Calculated properties

Within HSE06-D3(BJ)//r²SCAN+rVV10, the reaction Zr* + 4 F* + 2 THF(g) → Zr vacancy + ZrF4(THF)2(g) at a top Zr atom (originally bonded to 6 F; already out on the surface, 6.4 Å from its lattice site) on fluorinated monoclinic ZrO2(-111), with 18.0 F per nm² (in a rebuilt form of the surface, 1.33 nm² cell) (remark: not checked against measurements; the last uptake includes an O atom's return to its site; the surface has many rebuilt forms, and lower ones may exist; the surface is metastable, as it has a lower form) is found to have an overall reaction energy per atom removed of 0.75 eV.